First-principles data

Al$_2$AsSb [P3m1], neutral Sb vacancy defect (site 1 of 2), 32-atom cell; r²SCAN; mean outward shift of the defect site's first shell of neighbours -0.192 Å; largest shift of a host atom 0.277 Å
Ca$_4$PAsBr$_2$ [P2/m]; r²SCAN; lattice constant a 7.404 Å; lattice constant b 4.274 Å; lattice constant c 7.456 Å
Nb$_2$RhCo$_2$(100) surface [P4/mbm], 6.7 Å film; HSE (remark: doubtful: it includes the strain energy of another functional's geometry); surface energy 2.92 J/m2
Ti$_2$RuAl$_3$ [P6$_3$/mmc], neutral H interstitial, 36-atom cell, from the pure elements; r2SCAN+SOC; formation energy -0.11 eV
Ti$_2$MoGe$_6$(001) surface [C222], 20.1 Å film; r²SCAN; surface energy 1.58 J/m2
LiYW$_2$O$_8$ [P2/c], Pb atom occupying a Li lattice site, 1 in 4; DSH; calculated widest gap near the Fermi level 3.394 eV; calculated gap between filled and empty levels 0.197 eV; net spin moment of the cell 1 μB; largest spin moment on one atom 0.219 μB
ilmenite-type NiTiO$_3$; r²SCAN; lattice constant a 5.030 Å; lattice constant c 13.73 Å; density 5.119 g/cm³; mean distance to the nearest neighbour 1.906 Å; mean distance from Ni to its 6 nearest neighbours 2.062 Å; vs observed: a = 5.044, c = 13.819 Å (ilmenite), density 5 g/cm³ (hexagonal, 298 K)
NaAuSe$_2$(010) surface [P2$_1$/c], 16.7 Å film; HISS; electron affinity 4.66 eV
SnGeSe$_3$ [P$\bar{3}$1m], Al atom occupying a Sn lattice site, 1 in 6; DFT-LDA; density of states within about 0.4 eV of the Fermi level 0.313 states/eV per atom
Hf$_2$Zr$_2$C$_3$ [P$\bar{1}$], B atom occupying a C lattice site (next to 3 Hf and 3 Zr), 1 in 12; HSE (remark: doubtful: it includes the strain energy of another functional's geometry); substitution energy 1.13 eV
K$_2$FeNiCl$_6$ [C2]; r²SCAN (remark: doubtful: it includes the strain energy of another functional's geometry); energy of mixing from KFeCl3 and KNiCl3 in the C2/m structure -41.30 meV/atom
Rb2InBiBrCl5 [P1]; r²SCAN; formation energy -1.55 eV/atom